Simulation summary

HSE06 ΔSCF on r2SCAN geometries gives a Bi_Ge-H_i pair in germanium-I (at the measured lattice, charge 0, atom: Bi with 4 Ge at 2.69 to 3.02 Å, part of the defect) (remark: such values missed their lab check, which had only other elements; one k-point can split like atoms by about 0.3 eV; the frozen core may make Bi's shifts too large) a Bi 4f BE shift referenced to the bismuth-on-germanium defect with charge +1 of -0.66 eV.